Simulation summary

Crystal; System; Functional; Remark; Lowest segregation energy E_seg,min with respect to the most stable solute site in bulk W (negative if bound) [eV]
Sn-decorated Σ3 (111)[1-10] STGB of BCC W; solute coverage 1.44 atoms/nm²; r2SCAN; this method missed its lab check; -1.68